{"compound": "Ca2MgPt4Si3", "space_group": "P-4m2", "system": "neutral Si vacancy (5-fold site), 30-atom cell", "method": "MS-B86bl", "density of states within about 0.4 eV of the Fermi level [states/eV per atom]": 0.481}
{"compound": "CaPdBi", "space_group": "F-43m", "system": "(110) surface, 9.5 Å film", "method": "DFT-PBEsol", "work function [eV]": 3.55}
{"compound": "Al3 As4 In3 Sb2", "space_group": "Cm", "system": "neutral O interstitial, 36-atom cell, from the pure elements", "method": "SCAN", "remark": "doubtful: it includes the strain energy of another functional's geometry", "formation energy [eV]": -2.10}
{"compound": "Ca1 Se2 Y1", "space_group": "P4/mmm", "system": "Zr replacing Ca, 1 in 8", "method": "PET-MAD-S 1.6 (machine-learned potential)", "substitution energy [eV]": 2.06}
{"compound": "Co1 O6 Sr2 Te1", "space_group": "P2_1/c", "system": "Mn replacing Co, 1 in 4", "method": "DFT-PBEsol", "substitution energy [eV]": -1.72}
{"compound": "Ca2 Ga7 Sr1 Zn2", "space_group": "R-3m", "method": "DFT-PBEsol", "remark": "doubtful", "volume [Å³/atom]": 19.4}
{"compound": "Cu1 Pt6 Sb1", "space_group": "Fm-3m", "system": "Bi replacing Sb, 1 in 4", "method": "GAM", "density of states within about 0.4 eV of the Fermi level [states/eV per atom]": 0.749}
{"compound": "ScTe", "space_group": "P4/nmm", "system": "(110) surface, 8.4 Å film", "method": "BEEF-vdW", "remark": "doubtful: it includes the strain energy of another functional's geometry", "surface energy [J/m2]": 0.42}
{"compound": "Cu2 Ti1", "space_group": "P6_3/mmc", "method": "PET-OMat-S (machine-learned potential)", "remark": "without LO-TO splitting", "highest zone-center phonon [cm-1]": 331}
{"compound": "Ge4 Li4 Lu3 Pt4 Y1", "space_group": "P-43m", "method": "DFT (r2SCAN)", "hole mass (harmonic mean over directions) [m_e]": 0.199, "energy of mixing from LiLuPtGe and LiYPtGe in the F-43m structure [meV/atom]": 0.109}
{"compound": "Mg3 Se7 Zn4", "space_group": "R3m", "system": "As replacing Se (site 7 of 7), 1 in 21", "method": "hybrid DFT (HSE06)", "substitution energy [eV]": 3.08}
{"compound": "Fe6 Ge2 Si1", "space_group": "P31m", "method": "DFT-PBEsol", "density of states within about 0.4 eV of the Fermi level [states/eV per atom]": 0.740, "spin polarisation near the Fermi level [%]": -59.74, "largest spin moment on one atom [μB]": 2.308}
{"compound": "Au4 Ca1 Pd2", "space_group": "I4/mmm", "method": "PET-MAD-S 1.6 (machine-learned potential)", "remark": "without LO-TO splitting", "highest zone-center phonon [cm-1]": 213}
{"compound": "ordered Ga0.2Sc0.4Al0.4N", "space_group": "C2/m", "method": "DFT-PBEsol", "formation energy [eV/atom]": -1.36}
{"compound": "ScNi4Cu", "space_group": "F-43m", "method": "HSE03", "density of states within about 0.4 eV of the Fermi level [states/eV per atom]": 0.594}
{"compound": "Ge1 Pd1 Ti1", "space_group": "P-62m", "system": "Nb replacing Pd, 16.7% Nb", "method": "DFT-PBEsol", "density of states within about 0.4 eV of the Fermi level [states/eV per atom]": 0.604}
{"compound": "ordered Hf0.5Zr0.5Si", "space_group": "Pmc2_1", "method": "PET-MAD-S 1.6 (machine-learned potential)", "energy of mixing from HfSi and ZrSi in the Pnma structure [meV/atom]": 5.489}
{"compound": "TaCo2Al", "space_group": "Fm-3m", "system": "Sc substituting for Ta, 1 in 8", "method": "DFT-PBEsol", "substitution energy [eV]": -0.56}
{"compound": "ordered In0.5Al0.5Sb", "space_group": "R3m", "method": "DFT-PBEsol", "formation energy [eV/atom]": -0.08}
{"compound": "Mn4FePtNi4", "space_group": "P4/m", "method": "DFT-PBEsol", "formation energy [eV/atom]": 0.01}
{"compound": "Ca3PdIn3Sn2", "space_group": "P-62m", "system": "(10-10) surface, 6.5 Å film", "method": "rev-vdW-DF2", "remark": "doubtful: it includes the strain energy of another functional's geometry", "surface energy [J/m2]": 0.82}
{"compound": "Mn1 Pd2 Te4", "space_group": "I4_1/amd", "system": "Se replacing Te, 1 in 16", "method": "BEEF-vdW", "density of states within about 0.4 eV of the Fermi level [states/eV per atom]": 0.661, "spin polarisation near the Fermi level [%]": -12.61, "net spin moment of the cell [μB]": 10.53, "largest spin moment on one atom [μB]": 3.312}
{"compound": "As1 Ca1 Ni2 Si1", "space_group": "I4mm", "method": "hybrid DFT (HSE06)", "density of states within about 0.2 eV of the Fermi level [states/eV per atom]": 0.431}
{"compound": "ordered InTe0.4Se0.4S0.2", "space_group": "R3m", "system": "I replacing S, 1 in 4", "method": "hybrid DFT (HSE06)", "density of states within about 0.4 eV of the Fermi level [states/eV per atom]": 0.262}